We ran HISS on interstitial O in non-crystalline Ga-Zn oxide of metal ratio Ga:Zn = 1:2 (at a site where it rests at charge 0 as a peroxide ion, with O bonded to Zn at 1.97 Å, Zn at 2.04 Å, Zn at 2.20 Å, and O bonded to Zn at 2.01 Å, Ga at 2.20 Å, Zn at 2.50 Å, Fermi level at the conduction band minimum, against ½O2) (remark: a learned potential made the glass; not checked against measurements, and a related check on crystals missed; one site in one model; includes a lasting rearrangement of the glass) and found that its E^f (q = -2) is -2.15 eV. We ran r2SCAN on an O atom (bonded to 1 Ga and 3 Zn; 2.60 Å from the defect) at interstitial H (charge -1; as a hydroxyl; nearest metals Zn at 2.5 Å, In at 2.6 Å, In at 2.6 Å, Ga at 2.7 Å and Zn at 2.9 Å) in a-InGaZnO (In:Ga:Zn = 5:1:6) (remark: not checked against measurements; a learned potential made the glass; it may ionize in a larger cell; metals trap two of the electrons, and in HSE06 such forms are almost never as stable as charge +1; without the cell's charged background, about 0.2 eV higher per unit of positive charge; with the core hole its sign may differ) and found that its O 1s BE shift (initial state only) vs. mean O BE of the defect-free film is 0.06 eV and its initial-state chemical shift of the O 1s XPS binding energy from the same atom's defect-free value is -0.09 eV. When the gas-phase dissociative ionization e⁻ + Mo(NtBu)(NMe2) → Mo(NMe2)⁺ + NtBu + 2 e⁻ is calculated with PBE0-D3(BJ)//ωB97X-D3(BJ) (remark: not checked against measurements), the thermochemical reaction threshold ΔE(0 K) is 10.65 eV. We ran ωB97M-V/C-PCM//B3LYP-D4 on the aqueous cleavage of the Si-N bond of Si(SiH3)(NH2)2-NHSiH3 (a cluster model of silicon-rich nitride) by water (helped by H3PO4) (plus 3 explicit H2O, etchant conc. 1 M, proceeding associatively on a path other than the lowest found) (remark: this method missed its lab check; ωB97M-V's Si-N barriers are far below those from measured etch rates) and found that its overall free-energy barrier ΔG‡ (25 °C, largest climb from the reactants or any earlier minimum) is 76.1 kJ/mol. We ran rev-vdW-DF2 on the loss of one H atom from adsorbed CH3CH(CH3)O to the Mo(110) surface, leaving CH3C(CH3)O* and H* (remark: this method missed its lab check) and found that its ETS − EIS, with the adsorbed reactant as initial state is 0.81 eV. We ran transition-state theory on rev-vdW-DF2//r2SCAN+rVV10 on the reaction [C6H4N3]* + Hf(NMe2)4 → NMe2* + [C6H4N3]Hf(NMe2)3 (Hf(NMe2)4 = tetrakis(dimethylamido)hafnium) at a full inhibitor layer of benzotriazole (bound by benzotriazole + OH* → C6H4N3* + H2O; 2.1 per nm²), less one molecule per cell, on amorphous SiO2 with 4.1×10¹⁴ OH/cm² (1.45 nm² slab cell, gas phase at 10 Pa) (remark: not checked against measurements; an unconfirmed saddle; one patch of a glass that a learned potential made; the reference layer relaxed to a lower form; the slab has a lower form; with estimated vibrations) and found that its log₁₀ of the net reaction rate per surface site (s⁻¹) at 150 °C, side reactions ignored is 0.4, its log₁₀ of the net reaction rate per surface site (s⁻¹) at 250 °C, side reactions ignored is -0.4 and its log₁₀ of the net reaction rate per surface site (s⁻¹) at 350 °C, side reactions ignored is -0.9. When Mo(CH3NCH2)(N(CH3)2) adsorbed on Si-terminated hexagonal MoSi2(10-11) is calculated with optB88-vdW//rev-vdW-DF2 (remark: the same calculation in rev-vdW-DF2 missed its lab check), the formation energy ΔEf with respect to solid molybdenum and gaseous CH4, NH3 and H2 is 2.77 eV. We ran PBEsol on r2SCAN+rVV10 geometries on a shorted capacitor of polar (Pca21) HfO2 (001) between Pt(111) electrodes (8 cation planes thick, fcc Pt strained to fit the film, abrupt single-domain model, polarization counted from cubic fluorite) (remark: not checked against measurements; the electrode is strained by up to 6.2%; an electrode reconstructed) and found that its out-of-plane electric field in the film (negative when opposite to the polarization) is 1.4 MV/cm. We ran RPBE ΔSCF on r2SCAN+rVV10 geometries on an N atom (in C8H24N4Ta; bonded to 2 C and Ta, and to Si of the surface) of reacted Ta(NMe2)5 (split into C8H24N4Ta (on Co and Si) and C2H6N (on Si)) on adsorbate-free (111) surface of CoSi2 with Si/Co/Si as its top three atomic layers (surface coverage 0.91 nm⁻²) (remark: not checked against measurements; other products may be lower) and found that its ΔEB(N 1s) relative to the site-averaged EB of N bound to 2 C and Ta in PDMAT vapor, after adding the adsorbate-free surface's work function is 1.02 eV. We ran r2SCAN+rVV10 on adsorbed H atom on the bare (10-10) surface of ruthenium (coverage of 1.09 nm⁻²) and found that its Bader charge on the adsorbate (net, positive for electron loss) is -0.28 e, its adsorption-induced work function change is 0.04 eV and its absolute net spin population of the adsorbate from Hirshfeld analysis is 0.00 Bohr magnetons. We ran CCSD(T)//ωB97X-D3(BJ) on gaseous InMe3(CO) (name: carbonyltrimethylindium) (remark: not checked against measurements) and found that its vertical ionization energy is 8.90 eV, its adiabatic IP is 7.92 eV, its adiabatic electron affinity (EA_a) is 0.35 eV and its vertical detachment energy of the anion is 1.20 eV. We ran LC-ωPBE-D3(BJ)/SMD//B3LYP-D4 on the aqueous cleavage of the Si-O bond of Si(OSiH3)(OH)2-OSiH3 (a cluster model of SiO2) by water (helped by NH4⁺) (1 M etchant, 3 more waters treated explicitly, associative channel) (remark: this method missed its lab check; the change with temperature is unreliable) and found that its lg(k/s⁻¹) per bond from Eyring theory at 80 °C and c(etchant) = 1 mol/L is -2.6. We ran ωB97X-D3(BJ) on gaseous In(hfac)⁺ (doublet, cation of: (hexafluoroacetylacetonato)indium) and found that its zero-point vibrational energy is 1.772 eV. When gas-phase negative ion formation via e⁻ + CFClBrI → CFClBr + I⁻ is calculated with ωB97M-V//ωB97X-D3(BJ) (remark: not checked against measurements), the thermochemical reaction threshold ΔE(0 K) is -1.11 eV. We ran optB88-vdW//rev-vdW-DF2 on SiF4* -> SiF3* + F* on PtSi(011) with Si termination, in the b < a < c setting (remark: not checked against measurements) and found that its energy change of the surface reaction, each species adsorbed on its own is -1.06 eV. We ran r2SCAN-D4//ωB97X-D3(BJ) on gaseous MoS⁻ (sextet, anion of: molybdenum monosulfide) (remark: the quartet is spin-contaminated, so the true gap may differ much) and found that its E_elec(S = 3/2) − E_elec(S = 5/2) is 0.69 eV. When gaseous Ru(NMe2)2 (name: bis(dimethylamido)ruthenium) is calculated with binary-encounter-Bethe (BEB) theory on Hartree-Fock orbitals with an ωB97M-V threshold (remark: not checked against measurements; Hartree-Fock's electronic state may differ from DFT's), the maximum total electron-impact ionization cross section is 21.5 Å² and the peak position of the electron-impact ionization cross section is 76 eV. We ran r2SCAN+rVV10 on O3 on the rutile SnO2(110) facet, hydroxylated with 4.7 terminal and 4.7 bridging OH per nm² (molecular adsorption, coverage 0.78 nm⁻²) and found that its shortest donor-H-to-acceptor distance in O-H···O hydrogen bonds from the surface is 2.25 Å and its largest-magnitude change in O-O bond length on adsorption (signed) is 0.003 Å. We ran rev-vdW-DF2 on the splitting of surface-bound SiClOC(CH3)(CHC(CH3)(O)) into surface-bound acac and SiCl fragments on the RuSi(110) slab (structure type CsCl) terminated by Ru and Si (acac: acetylacetonate) (remark: this method missed its lab check; no saddle was found on the path) and found that its forward barrier on the proposed reaction coordinate, measured from the adsorbed reactant is 0.65 eV. We ran scalar-relativistic ωB97M-V on an isolated Kr⁰–Ba⁰ atom pair (lowest potential curve found, separated-atom asymptote set to zero) (remark: not checked against measurements) and found that its pair interaction energy at an interatomic distance of 0.8 Å is 602.4 eV, its pair interaction energy at an interatomic distance of 0.9 Å is 388.0 eV, its pair interaction energy at an interatomic distance of 1 Å is 262.6 eV, its pair interaction energy at an interatomic distance of 1.1 Å is 183.5 eV, its pair interaction energy at an interatomic distance of 1.2 Å is 130.7 eV and its pair interaction energy at an interatomic distance of 1.3 Å is 93.44 eV. When Si3Ge (P-4m2) doped with 7.5×10²⁰ cm⁻³ phosphorus (2.08% of the Si sites) (ordered alloy, periodic array of neutral dopants, site beside 4 Si, at the undoped r2SCAN lattice, site symmetry -42m, no spin-orbit coupling) is calculated with TASK on r2SCAN geometries (remark: the same calculation in HSE06 missed its lab check; another form is close in energy, and other methods may prefer it), the theoretical doping-induced band gap change between the host-like band edges is 0.012 eV. When a Si atom (bonded to 2 O at 1.62 to 1.65 Å and 2 Si at 2.38 to 2.40 Å; 0.3 Å into the Si from the Si/SiO2 interface at the channel's lower face) in a stack of Hf0.5Zr0.5O2 on SiO2/Si(001) is calculated with HSE06 (remark: one small model of the interface), the IAO partial charge on Si in the ground state is 1.08 e. We ran r2SCAN+rVV10 on r2SCAN geometries on an extra Ca atom in OSG (SiCOH) with a methyl group on every Si (net charge +1, Fermi energy at midgap, cell average over ground-state sites) (remark: not checked against measurements; the glass is a bond-switching model) and found that its solution energy relative to bulk Ca is -0.19 eV and its insertion energy relative to an isolated Ca atom is -2.43 eV. We ran ωB97M-V/SMD//B3LYP-D4 with no outer waters on aqueous-phase [Sn(OH)(H2O)3]+ (distorted seesaw, singlet) and found that its IAO charge on Sn is 1.18 e, its IAO charge on the hydroxide ligand is -0.60 e, its average IAO charge per water ligand is 0.14 e and its most positive IAO partial charge among the hydrogen atoms is 0.437 e. We ran PBE0-D3(BJ)/SMD//B3LYP-D4 with no outer waters on the aqueous half-reaction [TeO2(OH)4]²⁻ + 2 H⁺ + 2 e⁻ ⇌ [TeO2(OH)2]²⁻ + 2 H2O (remark: the same calculation in ωB97M-V/SMD missed its lab check; the method's mean absolute error on like measurements is 0.38 V) and found that its standard reduction potential E° versus the standard hydrogen electrode is 0.90 V. When germanium diffusing interstitially in 4H-silicon carbide in P63mc (path: the lowest for long-range travel within one plane, charge 0) is calculated with PBEsol (remark: a rival form or path lies close; not checked against measurements), the migration volume (positive if pressure raises the barrier) is -3.8 Å³, the rate of change of the diffusion barrier with equibiaxial tensile strain in the (001) plane is 124 meV/%, the smallest signed change in migration barrier per unit tensile strain over all orientations, uniaxial stress along [100] is -55 meV/% and the maximum strain derivative of the migration barrier over orientations, uniaxial stress along [100] (tensile strain positive) is 181 meV/%. We ran r2SCAN+rVV10 on the band of the Si-N stretch of NH2 bonded to Si (mixed with the motion of the slab's own bonds; 2 modes per cell) at the reacting site after the step N-H* + MoCl5 → N-MoCl4* + HCl on (0001) surface of β-Si3N4 bearing 6.0 NH2 and 6.0 NH per square nanometer (1.5 nm² per periodic cell) (remark: such values missed their lab check in r2SCAN+rVV10; the product may have lower forms) and found that its intensity-weighted ⟨ν̃_harm⟩ is 872 cm⁻¹ and its harmonic wavenumber after deuteration (H → D) is 829 cm⁻¹. We ran rev-vdW-DF2//PBE0-D3(BJ) on the gas-phase reaction RuOF3 → RuOF2 + F (remark: not checked against measurements; a ground state's spin is unsure) and found that its enthalpy change for the reaction at 298 K is 346.4 kJ/mol. When gaseous Pt(CO) (name: carbonylplatinum) is calculated with B2GP-PLYP-D3(BJ)//ωB97X-D3(BJ) (remark: not checked against measurements), the vertical ionization energy is 9.39 eV, the VEA is 1.13 eV, the adiabatic electron affinity (EA_a) is 1.20 eV and the vertical detachment energy of the anion is 1.20 eV. We ran r2SCAN on an isolated 1.78 nm thick (111) slab of iridium in Fm-3m (slab of 8 atomic layers, ordered N adlayer (7.8 atoms/nm²) on the top surface) (remark: the adsorbed layer is unstable against desorbing as molecules) and found that its N(EF) per atom of the conductor is 1.02 states/(eV atom). We ran RPBE ΔSCF on r2SCAN+rVV10 geometries on a surface Ti atom (bonded to 8 Si, and to F of the adsorbate; 0.1 Å above the adsorbate-free surface's top heavy atom) beside adsorbed atomic F on pristine (001) facet of C54-type TiSi2 (surface coverage 0.64 nm⁻²) (remark: its lab check passed, but had no case like this; the thin slab distorts; the surface is metastable, as it has a lower form) and found that its Ti 2p3/2 binding energy shift relative to the substrate peak is 1.08 eV. We ran RPBE on r2SCAN+rVV10 geometries on (001)-oriented polar orthorhombic HfO2 (space group Pca2_1) between short-circuited nitrogen-terminated ZrN(111) electrodes (8 cation layers, rock-salt ZrN strained to match the film, abrupt interfaces, single domain, polarization referenced to cubic fluorite) (remark: the same calculation in r2SCAN+rVV10 missed its lab check; the electrode is strained by up to 6.9%; an electrode reconstructed; includes any change in the interface's bonding) and found that its electron barrier change ΔΦn upon polarization switching (away from the electrode minus toward it) is -1.15 eV.